Compound	Symmetry	Case	Theory	Remark	Result
SiH4(ads) → SiH3(ads) + H(ads) on iPr-amd-precovered (1.3 nm⁻²) Ni/Si-terminated NiSi(111)	-	1.54 nm² cell, iPr-amd: N,N'-diisopropylacetamidinate	RPBE//rev-vdW-DF2	an adsorbed state may be short-lived; no saddle was found on the path; the reactant is unbound in this method, so this means little	proposed-path barrier height above the adsorbed initial state 0.90 eV
protolytic elimination of HI from HfFI3 + HF to form HfF2I2 in the gas phase	-	-	r²SCAN-D4//ωB97X-D3(BJ)	the same calculation in ωB97M-V missed its lab check on transition metals' reaction enthalpies	ΔH_r(T = 298 K) -44.1 kJ/mol
amorphous indium gallium zinc oxide with an atomic ratio of In:Ga:Zn = 1:2:1	-	Zn atom (bonded to 5 O; 2.81 Å from the defect) at interstitial H (charge -1; as a hydroxyl; nearest metals Ga at 2.3 Å, Ga at 2.3 Å, Zn at 2.8 Å, Zn at 3.0 Å and In at 3.0 Å)	HSE06 on r²SCAN geometries	such values missed their lab check; a learned potential made the glass; metals trap two of the electrons, and in HSE06 such forms are almost never as stable as charge +1; includes a lasting rearrangement of the glass	C_Q(⁶⁷Zn) 23.5 MHz
zirconium disilicide	No. 63	vacancy-mediated migration of Y, on Zr's site, paired with a Zr vacancy, axes c < a < b	RPBE on r²SCAN geometries	not checked against measurements; activation energies built on it missed their lab check	migration barrier within the (010) plane 4.76 eV; upper limit on the migration energy for diffusion in all three dimensions 5.29 eV; energy of the highest solute–vacancy exchange transition state above the lowest-energy solute–vacancy pair 4.76 eV